{"compound": "stannite Cu₂HgSnSe₄", "system": "Cd on the Cu site, 1 out of 8", "method": "DFT (LDA)", "remark": "doubtful: it includes the strain energy of another functional's geometry", "substitution energy [eV]": -0.03}
{"compound": "orthorhombic BaVO₃Cl", "space_group": "Pnma", "system": "N on the O site (2-fold site), 1 out of 24", "method": "DFT-PBEsol", "substitution energy [eV]": 5.01}
{"compound": "La2Zn4GaAl3", "space_group": "C222", "system": "Y substituting for La, 1 in 6", "method": "DFT-HSE06", "substitution energy [eV]": 0.45}
{"compound": "monoclinic HgZn₂Te₃", "space_group": "Cc", "system": "Cu on the Zn site (site 2 of 2), 1 out of 12", "method": "MACE-MPA-0 (machine-learned potential)", "substitution energy [eV]": 0.67}
{"compound": "V2CrMn", "space_group": "P4/mmm", "system": "Mo substituting for Mn, 1 in 8", "method": "r2SCAN+rVV10", "substitution energy [eV]": 0.55}
{"compound": "trigonal Ge₅Si", "space_group": "P31m", "system": "P on the Si site, 1 out of 6", "method": "PET-MAD-S 1.6 (machine-learned potential)", "substitution energy [eV]": 0.27}
{"compound": "rhombohedral HgZn₂S₃", "space_group": "R3m", "system": "Mg on the Zn site (site 1 of 2), 1 out of 8", "method": "DFT-PBEsol", "substitution energy [eV]": -1.21}
{"compound": "D022 vanadium trialuminide", "space_group": "I4/mmm", "system": "Ga on the Al site (site 1 of 2), 1 out of 27", "method": "DFT-r2SCAN", "substitution energy [eV]": 0.12}
{"compound": "Ca2PtGe3", "space_group": "P6/mmm", "system": "Si substituting for Ge, 1 in 12", "method": "DFT-PBEsol", "substitution energy [eV]": -0.08}
{"compound": "Sc5Co2As", "space_group": "Fmmm", "system": "Pb substituting for As, 1 in 4", "method": "DFT-r2SCAN", "substitution energy [eV]": 1.78}
{"compound": "melilite-type strontium zinc silicate", "system": "In on the Zn site, 1 out of 4", "method": "PET-OMat-S (machine-learned potential)", "substitution energy [eV]": 1.34}
{"compound": "tetragonal BaAg₃In₄", "space_group": "P4/mmm", "system": "Rb on the Ba site, 1 out of 4", "method": "DFT-r2SCAN", "substitution energy [eV]": 1.59}
{"compound": "tetragonal InGa₅Sb₆", "space_group": "P4̄m2", "system": "Al on the Ga site (site 3 of 3), 1 out of 10", "method": "DFT-r2SCAN", "substitution energy [eV]": -0.05}
{"compound": "rh-indium oxide", "system": "Sr on the In site, 1 out of 16", "method": "DFT-PBEsol", "substitution energy [eV]": -0.23}
{"compound": "monoclinic strontium tellurite", "space_group": "P2₁/c", "system": "Ga on the Te site, 1 out of 8", "method": "MACE-MPA-0 (machine-learned potential)", "substitution energy [eV]": -0.29}
{"compound": "chalcopyrite zinc germanium phosphide", "space_group": "I4̄2d", "system": "Sn on the Ge site, 1 out of 16", "method": "DFT-PBEsol", "substitution energy [eV]": 0.23}
{"compound": "β-gallium(II) sulfide", "system": "Sb on the S site, 1 out of 16", "method": "DFT (LDA)", "remark": "doubtful: it includes the strain energy of another functional's geometry", "substitution energy [eV]": 2.64}
{"compound": "monoclinic La₂Cu₂Ga", "space_group": "C2/m", "system": "Au on the Cu site, 1 out of 14", "method": "DFT-r2SCAN", "substitution energy [eV]": -1.08}
{"compound": "gamma-gallium selenide", "space_group": "R3m", "system": "Pb on the Ga site (site 2 of 2), 1 out of 14", "method": "r2SCAN+D3(BJ)", "substitution energy [eV]": 1.88}
{"compound": "B20 cobalt monosilicide", "system": "In on the Co site, 1 out of 16", "method": "DFT-HSE06", "remark": "doubtful: it includes the strain energy of another functional's geometry", "substitution energy [eV]": 4.89}
{"compound": "Cu3AsSe4", "space_group": "I-42m", "system": "Ta substituting for Cu (site 2 of 2), 1 in 15", "method": "PET-OMat-S (machine-learned potential)", "substitution energy [eV]": -0.50}
{"compound": "hexagonal Zr₅Pb₃", "space_group": "P6₃/mcm", "system": "Hf on the Zr site (8-fold site), 1 out of 20", "method": "PET-MAD-S 1.6 (machine-learned potential)", "substitution energy [eV]": 0.38}
{"compound": "Ta3W2", "space_group": "I4/mmm", "system": "Nb substituting for W, 1 in 10", "method": "DFT (LDA)", "remark": "doubtful: it includes the strain energy of another functional's geometry", "substitution energy [eV]": 0.28}
{"compound": "Nb5Te4", "space_group": "I4/m", "system": "Mg substituting for Nb (7-fold site), 1 in 15", "method": "DFT-PBEsol", "remark": "doubtful: it relaxed to a cell whose proportions differ from the given one's by over 8%", "substitution energy [eV]": 0.08}